Calculated properties

At the r2SCAN+rVV10 level, RbH2SBr in Pmma shows an electron mass (along a) of 0.44 m_e, an electron mass (along c) of 0.44 m_e and an electron mass (along b) of 0.53 m_e.
At the HSE06 level, BaHgCdBr6 in P312 shows a calculated band gap of 3.32 eV.
At the r2SCAN level, Y4Cu3Au in Pmm2 shows a bulk modulus of 75 GPa.
According to r2SCAN+rVV10, C14H16F2N2O3 in P-1 has a nearest neighbours (C–H) of 1.08 Å, a nearest neighbours (C–O) of 1.21 Å, a nearest neighbours (C–F) of 1.35 Å and a nearest neighbours (C–N) of 1.36 Å.